Q: What does r²SCAN give for Ga4AlN5 (space group I-4m2)?
A: The average volume per atom is 11.2 Å3/atom.

Task: estimate the GW (G0W0@r²SCAN) result for CdHfO3 (space group Pnma) (start: r²SCAN).
Answer: theoretical band gap 4.29 eV

Q: What does r²SCAN give for Ca2Y4O4TeF6 (space group I4/mmm)?
A: The ΔE_f is -3.93 eV atom⁻¹.

Task: estimate the HSE result for Zn3In2O6 (space group P2_1/m).
Answer: theoretical minimum vertical gap between the valence and conduction bands 2.41 eV and theoretical band gap with SOC 2.38 eV
When Zn3In2O6 (lamellar, wurtzite-type ZnO slabs interspersed with InO3 lamella, R-3m) is measured, the band gap is 2.6 eV.

Task: estimate the r²SCAN+rVV10 result for Mn4SnBi3 (space group P6_3/mmc).
Answer: compression modulus 57 GPa

Task: estimate the r²SCAN+rVV10 result for the (103) facet of AgI (silver(I) iodide) (space group I4/mmm) (remark: perhaps lowered by a distortion).
Answer: surface energy 0.27 J m-2

Q: What does r²SCAN+rVV10 give for neutral V_S in MgMo3S4 (space group P1) (S-rich chemical potentials)?
A: The energy of formation is 3.63 eV.

Q: What does r²SCAN+rVV10 give for LaIr3B2 (space group P6/mmm)?
A: The net magnetization is 0.00 μ_B/atom.